| crystal | case | functional | remark | result |
|---|---|---|---|---|
| non-crystalline In₂O₃ | In atom (with a share of the trapped electrons; neighbours O at 2.09, 2.09, 2.14 and 2.63 Å; nearest metal In at 2.88 Å; 2.19 Å from the defect) at an O vacancy (charge 0; the missing O was bonded to 4 In; nearest metals In at 1.7 Å, In at 2.2 Å, In at 2.3 Å, In at 2.6 Å and In at 3.8 Å) | HSE06 ΔSCF on r²SCAN geometries | not checked against measurements; a learned potential made the glass; it may ionize in a larger cell; includes a lasting rearrangement of the glass | core-level In 3d binding-energy shift (relative to its element's mean in the defect-free film) -0.42 eV |
| a-In–Ga–Zn–O with cation ratio In:Ga:Zn = 10:1:1 | metal atom (of those within 4 Å) whose 1s level changes most at an O vacancy (charge +2) | r²SCAN ΔSCF | not checked against measurements; a learned potential made the glass; without the cell's charged background, about 0.2 eV higher per unit of positive charge; some sites aren't minima in HSE06; some sites include a lasting rearrangement of the glass | core-level In 3d binding-energy shift (relative to its element's mean in the defect-free film, mean over 26 sites where that is In) 0.35 eV; core-level In 3d binding-energy shift (relative to its element's mean in the defect-free film, lowest of 26 sites where that is In) -0.19 eV; core-level In 3d binding-energy shift (relative to its element's mean in the defect-free film, highest of 26 sites where that is In) 0.96 eV; core-level In 3d binding-energy shift (relative to its element's mean in the defect-free film, mean over the 5 sites where it's bonded to 4 O) 0.54 eV; core-level In 3d binding-energy shift (relative to its element's mean in the defect-free film, mean over the 19 sites where it's bonded to 5 O) 0.29 eV; core-level Zn 2p binding-energy shift (relative to its element's mean in the defect-free film, mean over 5 sites where that is Zn) 0.37 eV |
| amorphous In-Ga oxide (In:Ga = 1:2) | In atom (with a share of the trapped electrons; neighbours O at 2.11, 2.32, 2.35, 2.39 and 2.44 Å; nearest metal In at 2.86 Å; 2.84 Å from the defect) at interstitial H (charge -1; as a hydroxyl; nearest metals Ga at 2.5 Å, Ga at 2.5 Å, Ga at 2.5 Å, Ga at 2.6 Å and In at 2.8 Å) | r²SCAN ΔSCF | not checked against measurements; a learned potential made the glass; metals trap two of the electrons, and in HSE06 such forms are almost never as stable as charge +1; includes a lasting rearrangement of the glass; without the cell's charged background, about 0.2 eV higher per unit of positive charge | core-level In 3d binding-energy shift (relative to its element's mean in the defect-free film) -0.23 eV |
| amorphous ternary oxide containing indium and gallium in a mole ratio of 2 to 1 | In atom (with a share of the trapped electrons; neighbours O at 2.08, 2.15, 2.27 and 2.33 Å; nearest metal In at 2.83 Å; 1.94 Å from the defect) at an O vacancy (charge 0; the missing O was bonded to 2 In and 1 Ga; nearest metals In at 1.7 Å, In at 1.9 Å, Ga at 2.0 Å, In at 3.6 Å and In at 3.8 Å) | r²SCAN ΔSCF | not checked against measurements; a learned potential made the glass | core-level In 3d binding-energy shift (relative to its element's mean in the defect-free film) -0.52 eV |
| amorphous ternary oxide containing indium and zinc in a mole ratio of 2 to 1 | In atom (with a share of the trapped electrons; neighbours O at 2.13, 2.13 and 2.33 Å; H at 2.24 Å; nearest metal In at 2.73 Å; 1.71 Å from the defect) at an O vacancy holding one H (charge -1; as H on metal; the missing O was bonded to 3 In; nearest metals In at 1.7 Å, In at 2.3 Å, In at 2.5 Å, In at 3.0 Å and In at 3.0 Å) | HSE06 ΔSCF on r²SCAN geometries | not checked against measurements; a learned potential made the glass; the structure isn't a minimum in HSE06; it may ionize in a larger cell; metals trap two of the electrons, and in HSE06 such forms are almost never as stable as charge +1; without the cell's charged background, about 0.2 eV higher per unit of positive charge | core-level In 3d binding-energy shift (relative to its element's mean in the defect-free film) -0.14 eV |
| amorphous ternary oxide containing indium and zinc in a mole ratio of 1 to 1 | In atom (with a share of the trapped electrons; neighbours O at 2.08, 2.11, 2.45 and 2.55 Å; nearest metal Zn at 2.55 Å; 1.84 Å from the defect) at an O vacancy (charge 0; the missing O was bonded to 1 In and 2 Zn; nearest metals Zn at 1.7 Å, In at 1.8 Å, Zn at 2.3 Å, Zn at 3.4 Å and Zn at 3.5 Å) | r²SCAN ΔSCF | not checked against measurements; a learned potential made the glass; the structure isn't a minimum in HSE06 | core-level In 3d binding-energy shift (relative to its element's mean in the defect-free film) -0.55 eV |